First-principles data

| Formula | Symmetry | Method | Solar-weighted absorptance of an optically thick sample [%] | T_lum (film thickness 10 nm) [%] | Hyperbolic window width [eV] | Average interband ε₂ between 800 and 2500 nm |
|---|---|---|---|---|---|---|
| Au2InGaSe4 | I-4 | r²SCAN+rVV10 | 68 | 49 | 0.00 | 4.4 |